Relaxed structures from a DFT study of interstitial H near the interface of h-BN on monolayer WSe2

They can include metastable forms and reference structures, such as a clean host or a free molecule. Learned potentials proposed many of the starting structures, and made any amorphous part.

A periodic cell (B84HN84Se32W16, net moment 1 μB), relaxed in HSE06+D3(BJ):
217
Lattice="13.1978 0 0 0 11.4296 0 0 0 16.7688" pbc="T T T"
H 2.235 4.085 0.507
Se 3.277 3.481 1.482
Se 1.718 0.558 1.596
Se 5.025 0.587 1.628
Se 8.314 0.57 1.626
Se 11.609 0.57 1.607
Se 0.039 3.427 1.603
Se 6.651 3.41 1.632
Se 9.954 3.426 1.615
Se 1.705 6.306 1.598
Se 5.03 6.289 1.597
Se 8.316 6.279 1.613
Se 11.61 6.284 1.605
Se 0.06 9.147 1.606
Se 3.365 9.148 1.606
Se 6.667 9.149 1.612
Se 9.961 9.141 1.61
W 1.711 2.478 3.225
W 0.066 5.334 3.249
W 3.362 5.337 3.224
W 5.061 2.446 3.333
W 8.319 2.477 3.276
W 11.608 2.473 3.26
W 6.661 5.327 3.259
W 9.969 5.33 3.26
W 1.713 8.197 3.254
W 5.015 8.188 3.252
W 8.316 8.187 3.259
W 11.614 8.188 3.256
W 6.667 11.04 3.272
W 9.969 11.043 3.264
W 0.067 11.052 3.251
W 3.368 11.053 3.255
Se 5.021 0.536 4.943
Se 1.717 0.58 4.892
Se 8.322 0.563 4.917
Se 11.621 0.569 4.908
Se 0.075 3.424 4.893
Se 3.36 3.433 4.876
Se 6.69 3.437 4.944
Se 9.973 3.432 4.915
Se 1.725 6.281 4.892
Se 5.005 6.279 4.893
Se 8.316 6.282 4.906
Se 11.621 6.283 4.905
Se 0.065 9.149 4.901
Se 3.362 9.142 4.9
Se 6.664 9.13 4.909
Se 9.964 9.135 4.908
B 2.494 0.372 8.295
B 9.093 0.372 8.304
N 3.908 0.644 8.302
N 10.507 0.644 8.303
B 0.139 1.189 8.289
B 6.738 1.189 8.302
N 1.552 1.462 8.301
N 8.151 1.462 8.316
B 4.38 2.005 8.306
B 10.979 2.005 8.308
N 5.794 2.277 8.297
N 12.393 2.277 8.288
B 2.024 2.822 8.305
B 8.623 2.822 8.322
N 3.438 3.093 8.317
N 10.037 3.093 8.33
B 6.267 3.638 8.297
B 12.865 3.638 8.287
N 1.082 3.91 8.293
N 7.681 3.91 8.312
B 3.909 4.453 8.295
B 10.508 4.453 8.303
N 5.323 4.726 8.29
N 11.922 4.726 8.288
B 1.553 5.271 8.287
B 8.151 5.271 8.301
N 2.967 5.542 8.282
N 9.566 5.542 8.293
B 5.794 6.087 8.298
B 12.393 6.087 8.294
N 0.609 6.359 8.293
N 7.208 6.359 8.304
B 3.438 6.903 8.288
B 10.037 6.903 8.295
N 4.852 7.177 8.303
N 11.45 7.177 8.305
B 1.081 7.72 8.3
B 7.679 7.72 8.31
N 2.495 7.992 8.286
N 9.094 7.992 8.295
B 5.324 8.537 8.313
B 11.923 8.537 8.311
N 0.139 8.808 8.32
N 6.738 8.808 8.329
B 2.967 9.352 8.288
B 9.566 9.352 8.295
N 4.381 9.625 8.3
N 10.98 9.625 8.301
B 0.61 10.168 8.297
B 7.209 10.168 8.308
N 2.024 10.441 8.286
N 8.623 10.441 8.297
B 4.852 10.986 8.298
B 11.451 10.986 8.295
N 6.267 11.257 8.297
N 12.865 11.257 8.286
N 2.488 0.374 11.627
N 9.087 0.374 11.638
B 3.902 0.646 11.629
B 10.501 0.646 11.635
N 0.131 1.19 11.627
N 6.73 1.19 11.636
B 1.545 1.462 11.625
B 8.144 1.463 11.637
N 4.373 2.007 11.628
N 10.972 2.007 11.633
B 5.787 2.279 11.632
B 12.386 2.279 11.628
N 2.016 2.823 11.623
N 8.615 2.823 11.637
B 3.43 3.095 11.624
B 10.029 3.095 11.634
N 6.258 3.64 11.633
N 12.857 3.64 11.625
B 1.073 3.912 11.622
B 7.673 3.912 11.635
N 3.902 4.456 11.625
N 10.501 4.456 11.633
B 5.316 4.728 11.629
B 11.915 4.728 11.628
N 1.545 5.272 11.622
N 8.144 5.272 11.636
B 2.959 5.545 11.623
B 9.558 5.545 11.635
N 5.787 6.089 11.631
N 12.386 6.089 11.628
B 0.602 6.361 11.624
B 7.201 6.361 11.635
N 3.43 6.905 11.626
N 10.029 6.905 11.635
B 4.845 7.178 11.63
B 11.443 7.177 11.631
N 1.074 7.722 11.626
N 7.673 7.722 11.637
B 2.488 7.994 11.626
B 9.087 7.994 11.637
N 5.316 8.538 11.633
N 11.915 8.538 11.632
B 0.131 8.81 11.629
B 6.73 8.81 11.636
N 2.959 9.354 11.629
N 9.558 9.354 11.637
B 4.373 9.627 11.631
B 10.972 9.627 11.635
N 0.602 10.171 11.629
N 7.201 10.171 11.638
B 2.016 10.443 11.628
B 8.615 10.443 11.638
N 4.845 10.987 11.633
N 11.443 10.987 11.634
B 6.258 11.259 11.635
B 12.857 11.259 11.63
N 1.541 1.459 14.938
B 2.012 2.818 14.913
N 3.426 3.09 14.914
N 10.025 3.09 14.949
B 12.852 3.635 14.95
N 1.07 3.907 14.919
B 3.899 4.451 14.933
B 1.54 5.269 14.932
N 2.955 5.54 14.942
N 0.597 6.356 14.945
B 1.069 7.717 14.949
N 0.127 8.805 14.941
B 2.483 0.369 14.959
B 9.082 0.369 14.981
N 3.897 0.641 14.963
N 10.496 0.641 14.975
B 0.127 1.186 14.961
B 6.726 1.186 14.981
N 8.139 1.459 14.973
B 4.37 2.001 14.95
B 10.967 2.002 14.962
N 5.783 2.274 14.974
N 12.382 2.274 14.963
B 8.611 2.819 14.964
B 6.255 3.635 14.973
N 7.669 3.908 14.974
B 10.496 4.45 14.967
N 5.312 4.723 14.962
N 11.911 4.723 14.965
B 8.14 5.268 14.98
N 9.554 5.54 14.984
B 5.783 6.085 14.963
B 12.381 6.084 14.957
N 7.196 6.356 14.973
B 3.427 6.902 14.956
B 10.025 6.901 14.98
N 4.84 7.174 14.954
N 11.439 7.174 14.961
B 7.668 7.717 14.97
N 2.483 7.989 14.965
N 9.082 7.989 14.986
B 5.312 8.534 14.956
B 11.911 8.534 14.956
N 6.726 8.805 14.952
B 2.956 9.35 14.972
B 9.554 9.35 14.986
N 4.37 9.622 14.969
N 10.969 9.622 14.974
B 0.599 10.165 14.964
B 7.197 10.165 14.978
N 2.012 10.438 14.973
N 8.611 10.438 14.99
B 4.841 10.983 14.976
B 11.439 10.983 14.977
N 6.255 11.254 14.987
N 12.854 11.255 14.976

A periodic cell (B84HN84Se32W16, charge -1), relaxed in HSE06+D3(BJ):
217
Lattice="13.1978 0 0 0 11.4296 0 0 0 16.7688" pbc="T T T"
Se 1.587 1.255 1.585
Se 4.883 1.26 1.59
Se 8.184 1.258 1.59
Se 11.484 1.259 1.588
Se 3.243 4.112 1.583
Se 6.533 4.109 1.588
Se 9.837 4.111 1.588
Se 13.129 4.106 1.582
Se 1.583 6.978 1.581
Se 4.884 6.971 1.582
Se 8.183 6.969 1.582
Se 11.485 6.97 1.581
Se 3.232 9.827 1.588
Se 6.533 9.832 1.584
Se 9.838 9.829 1.583
Se 13.139 9.829 1.586
W 3.237 0.303 3.237
W 6.534 0.304 3.237
W 9.836 0.302 3.236
W 13.133 0.304 3.236
W 1.588 3.166 3.227
W 4.888 3.161 3.247
W 8.186 3.163 3.239
W 11.484 3.16 3.246
W 3.231 6.018 3.226
W 6.535 6.017 3.233
W 9.834 6.019 3.232
W 13.138 6.015 3.225
W 1.586 8.877 3.245
W 4.886 8.877 3.233
W 8.186 8.876 3.231
W 11.487 8.877 3.232
Se 1.586 1.26 4.88
Se 4.884 1.252 4.889
Se 8.185 1.255 4.883
Se 11.483 1.252 4.887
Se 3.231 4.119 4.884
Se 6.538 4.117 4.888
Se 9.833 4.119 4.887
Se 13.139 4.115 4.883
Se 1.583 6.966 4.883
Se 4.882 6.97 4.877
Se 8.183 6.972 4.879
Se 11.487 6.969 4.876
Se 3.24 9.828 4.886
Se 6.536 9.827 4.881
Se 9.836 9.824 4.88
Se 13.13 9.831 4.886
B 2.528 0.173 8.3
B 9.127 0.174 8.296
N 3.942 0.445 8.287
N 10.541 0.445 8.284
B 0.173 0.99 8.3
B 6.772 0.991 8.297
N 1.586 1.262 8.32
N 8.185 1.262 8.317
B 4.415 1.806 8.287
B 11.014 1.806 8.284
N 5.829 2.079 8.287
N 12.428 2.079 8.288
B 2.058 2.622 8.303
B 8.657 2.622 8.298
N 3.472 2.894 8.29
N 10.071 2.894 8.287
B 6.3 3.44 8.285
B 12.899 3.44 8.288
N 1.116 3.711 8.29
N 7.715 3.711 8.285
B 3.942 4.255 8.289
B 10.542 4.255 8.285
N 5.356 4.528 8.288
N 11.955 4.528 8.289
B 1.586 5.072 8.289
B 8.185 5.072 8.282
N 3 5.345 8.29
N 9.599 5.345 8.284
B 5.828 5.888 8.299
B 12.427 5.888 8.3
N 0.643 6.16 8.289
N 7.242 6.16 8.284
B 3.472 6.705 8.301
B 10.071 6.705 8.296
N 4.886 6.977 8.319
N 11.485 6.977 8.317
B 1.115 7.52 8.288
B 7.714 7.521 8.282
N 2.53 7.794 8.289
N 9.129 7.794 8.283
B 5.357 8.336 8.297
B 11.957 8.336 8.297
N 0.172 8.609 8.287
N 6.771 8.609 8.284
B 3 9.154 8.286
B 9.6 9.154 8.281
N 4.415 9.426 8.286
N 11.014 9.426 8.282
B 0.643 9.97 8.286
B 7.242 9.97 8.281
N 2.057 10.243 8.288
N 8.656 10.243 8.283
B 4.886 10.787 8.283
B 11.485 10.787 8.281
N 6.3 11.06 8.283
N 12.899 11.06 8.285
N 2.528 0.176 11.631
N 9.127 0.176 11.618
B 3.941 0.449 11.634
B 10.541 0.449 11.623
N 0.171 0.993 11.629
N 6.77 0.992 11.623
B 1.585 1.266 11.641
B 8.184 1.265 11.623
N 4.413 1.809 11.634
N 11.012 1.809 11.625
B 5.826 2.081 11.632
B 12.427 2.082 11.637
N 2.056 2.626 11.644
N 8.655 2.625 11.622
B 3.469 2.899 11.648
B 10.069 2.898 11.629
N 6.298 3.441 11.628
N 12.897 3.442 11.642
B 7.712 3.714 11.627
N 3.942 4.258 11.645
N 10.54 4.258 11.63
B 5.354 4.53 11.64
B 11.956 4.53 11.644
N 1.585 5.075 11.645
N 8.183 5.074 11.623
B 9.598 5.346 11.629
N 5.827 5.891 11.63
N 12.426 5.891 11.641
B 7.24 6.162 11.627
N 3.47 6.708 11.643
N 10.069 6.707 11.624
B 4.883 6.979 11.639
B 11.484 6.978 11.636
N 1.114 7.524 11.642
N 7.712 7.523 11.62
B 2.527 7.795 11.646
B 9.127 7.795 11.622
N 5.356 8.34 11.627
N 11.955 8.34 11.626
B 0.172 8.611 11.637
B 6.769 8.612 11.624
N 2.999 9.157 11.633
N 9.598 9.156 11.617
B 4.412 9.428 11.632
B 11.013 9.428 11.623
N 0.642 9.973 11.627
N 7.241 9.973 11.619
B 2.057 10.245 11.634
B 8.655 10.245 11.62
N 4.885 10.789 11.626
N 11.483 10.789 11.619
B 6.298 11.061 11.626
B 12.898 11.062 11.628
B 1.114 3.716 11.658
B 2.997 5.346 11.658
B 0.643 6.162 11.656
B 2.524 0.17 14.939
B 9.126 0.174 14.938
N 10.539 0.444 14.942
B 0.172 0.988 14.922
B 6.769 0.992 14.949
N 1.585 1.254 14.906
N 8.184 1.262 14.923
B 11.016 1.805 14.944
N 12.424 2.071 14.933
B 8.661 2.623 14.944
N 5.365 4.527 14.937
B 5.83 5.888 14.927
N 7.247 6.161 14.942
B 10.075 6.706 14.933
N 4.893 6.977 14.907
N 11.481 6.98 14.905
B 7.716 7.521 14.945
N 9.128 7.795 14.942
B 5.356 8.334 14.937
B 11.956 8.336 14.921
N 0.168 8.611 14.929
N 6.773 8.61 14.946
B 9.599 9.155 14.944
N 11.01 9.427 14.936
B 0.641 9.966 14.936
N 8.654 10.244 14.949
B 11.483 10.786 14.939
N 12.895 11.056 14.931
N 3.941 0.443 14.967
B 4.407 1.811 14.981
N 5.829 2.079 14.964
B 2.044 2.628 14.985
N 3.472 2.892 15.01
N 10.072 2.894 14.958
B 6.301 3.441 14.951
B 12.915 3.436 14.996
N 7.718 3.711 14.953
B 3.938 4.268 14.999
B 10.553 4.257 14.976
N 11.957 4.527 15.008
B 8.19 5.072 14.954
N 9.602 5.345 14.959
B 12.442 5.895 14.984
B 3.472 6.687 14.985
B 1.106 7.506 14.994
N 2.53 7.791 15.007
B 2.996 9.143 14.975
N 4.415 9.424 14.963
B 7.24 9.971 14.955
N 2.055 10.238 14.951
B 4.882 10.785 14.967
N 6.299 11.06 14.961
N 1.109 3.689 15.052
N 3.022 5.346 15.054
N 0.63 6.174 15.052
B 1.587 5.069 15.468
H 1.586 5.069 16.738

A periodic cell (B84N84Se32W16), relaxed in r2SCAN+rVV10:
216
Lattice="13.1978 0 0 0 11.4296 0 0 0 16.7688" pbc="T T T"
Se 1.931 0.072 1.588
Se 5.23 0.067 1.588
Se 8.53 0.072 1.588
Se 11.829 0.067 1.588
Se 0.283 2.926 1.587
Se 3.585 2.925 1.589
Se 6.882 2.926 1.587
Se 10.184 2.925 1.589
Se 1.931 5.782 1.588
Se 5.231 5.787 1.588
Se 8.53 5.782 1.588
Se 11.83 5.787 1.588
Se 0.285 8.64 1.589
Se 3.582 8.64 1.587
Se 6.884 8.64 1.589
Se 10.181 8.641 1.587
W 1.934 1.975 3.253
W 5.234 1.972 3.253
W 8.533 1.975 3.253
W 11.833 1.972 3.253
W 0.282 4.831 3.253
W 3.583 4.831 3.253
W 6.881 4.831 3.253
W 10.182 4.831 3.253
W 1.935 7.687 3.253
W 5.233 7.69 3.253
W 8.534 7.687 3.253
W 11.832 7.69 3.253
W 0.283 10.546 3.253
W 3.581 10.546 3.253
W 6.882 10.546 3.253
W 10.18 10.546 3.253
Se 1.931 0.072 4.918
Se 5.23 0.067 4.918
Se 8.53 0.072 4.918
Se 11.829 0.067 4.918
Se 0.283 2.926 4.919
Se 3.585 2.925 4.918
Se 6.882 2.926 4.919
Se 10.184 2.925 4.918
Se 1.931 5.782 4.918
Se 5.231 5.787 4.918
Se 8.53 5.782 4.918
Se 11.83 5.787 4.918
Se 0.285 8.64 4.918
Se 3.582 8.641 4.919
Se 6.884 8.64 4.918
Se 10.181 8.641 4.919
B 2.421 0.52 8.363
B 9.019 0.52 8.363
N 3.834 0.793 8.36
N 10.433 0.793 8.36
B 0.064 1.337 8.361
B 6.663 1.337 8.361
N 1.478 1.609 8.356
N 8.077 1.609 8.356
B 4.305 2.153 8.372
B 10.904 2.153 8.372
N 5.72 2.425 8.361
N 12.318 2.425 8.362
B 1.95 2.97 8.37
B 8.549 2.97 8.37
N 3.363 3.242 8.393
N 9.962 3.242 8.393
B 6.191 3.786 8.366
B 12.79 3.786 8.366
N 1.007 4.059 8.363
N 7.606 4.059 8.363
B 3.835 4.602 8.383
B 10.434 4.602 8.383
N 5.249 4.873 8.376
N 11.848 4.873 8.376
B 1.478 5.419 8.365
B 8.077 5.419 8.365
N 2.893 5.691 8.373
N 9.492 5.691 8.373
B 5.72 6.234 8.363
B 12.319 6.234 8.363
N 0.535 6.507 8.36
N 7.134 6.507 8.36
B 3.363 7.051 8.361
B 9.962 7.051 8.361
N 4.778 7.324 8.356
N 11.377 7.324 8.356
B 1.006 7.868 8.372
B 7.605 7.868 8.372
N 2.42 8.14 8.362
N 9.019 8.14 8.362
B 5.249 8.685 8.37
B 11.848 8.685 8.37
N 0.064 8.957 8.393
N 6.662 8.957 8.393
B 2.892 9.5 8.366
B 9.491 9.5 8.366
N 4.306 9.773 8.363
N 10.905 9.773 8.363
B 0.535 10.317 8.383
B 7.134 10.317 8.383
N 1.949 10.588 8.376
N 8.548 10.588 8.376
B 4.778 11.134 8.365
B 11.377 11.134 8.365
N 6.192 11.406 8.373
N 12.791 11.406 8.373
N 2.419 0.524 11.638
N 9.018 0.524 11.638
B 3.833 0.796 11.638
B 10.432 0.796 11.638
N 0.062 1.34 11.638
N 6.661 1.34 11.638
B 1.476 1.613 11.638
B 8.075 1.613 11.638
N 4.304 2.157 11.638
N 10.903 2.157 11.638
B 5.718 2.429 11.638
B 12.317 2.429 11.638
N 1.947 2.973 11.638
N 8.546 2.973 11.638
B 3.361 3.245 11.638
B 9.96 3.245 11.638
N 6.19 3.79 11.638
N 12.788 3.79 11.638
B 1.005 4.062 11.638
B 7.603 4.062 11.638
N 3.833 4.606 11.638
N 10.432 4.606 11.638
B 5.247 4.878 11.638
B 11.846 4.878 11.638
N 1.476 5.422 11.638
N 8.075 5.422 11.638
B 2.89 5.695 11.638
B 9.489 5.695 11.638
N 5.718 6.239 11.638
N 12.317 6.239 11.638
B 0.533 6.511 11.638
B 7.132 6.511 11.638
N 3.361 7.055 11.638
N 9.96 7.055 11.638
B 4.775 7.327 11.638
B 11.374 7.327 11.638
N 1.005 7.872 11.638
N 7.604 7.872 11.638
B 2.419 8.144 11.638
B 9.018 8.144 11.638
N 5.247 8.688 11.638
N 11.846 8.688 11.638
B 0.062 8.96 11.638
B 6.661 8.96 11.638
N 2.89 9.504 11.638
N 9.489 9.504 11.638
B 4.304 9.777 11.638
B 10.903 9.777 11.638
N 0.533 10.321 11.638
N 7.132 10.321 11.638
B 1.947 10.593 11.638
B 8.546 10.593 11.638
N 4.775 11.137 11.638
N 11.374 11.137 11.638
B 6.189 11.409 11.638
B 12.788 11.409 11.638
B 2.421 0.52 14.912
B 9.02 0.52 14.912
N 3.835 0.793 14.916
N 10.434 0.793 14.916
B 0.064 1.337 14.914
B 6.663 1.337 14.914
N 1.478 1.609 14.919
N 8.077 1.609 14.919
B 4.305 2.154 14.903
B 10.904 2.154 14.904
N 5.72 2.425 14.914
N 12.319 2.425 14.914
B 1.95 2.97 14.905
B 8.549 2.97 14.905
N 3.363 3.242 14.882
N 9.962 3.242 14.883
B 6.192 3.786 14.909
B 12.791 3.786 14.909
N 1.007 4.059 14.913
N 7.606 4.059 14.913
B 3.835 4.602 14.892
B 10.434 4.602 14.892
N 5.249 4.873 14.899
N 11.848 4.874 14.899
B 1.479 5.419 14.911
B 8.078 5.419 14.911
N 2.893 5.691 14.902
N 9.492 5.691 14.902
B 5.72 6.235 14.912
B 12.319 6.235 14.912
N 0.535 6.508 14.916
N 7.134 6.508 14.916
B 3.364 7.051 14.914
B 9.963 7.051 14.914
N 4.778 7.324 14.919
N 11.377 7.324 14.919
B 1.006 7.868 14.903
B 7.605 7.868 14.904
N 2.42 8.14 14.914
N 9.019 8.14 14.914
B 5.249 8.685 14.905
B 11.848 8.685 14.905
N 0.064 8.957 14.883
N 6.663 8.957 14.883
B 2.892 9.501 14.91
B 9.491 9.501 14.91
N 4.307 9.773 14.913
N 10.905 9.773 14.913
B 0.536 10.317 14.892
B 7.135 10.317 14.892
N 1.95 10.588 14.899
N 8.549 10.588 14.899
B 4.778 11.134 14.911
B 11.377 11.134 14.911
N 6.193 11.406 14.902
N 12.792 11.406 14.902
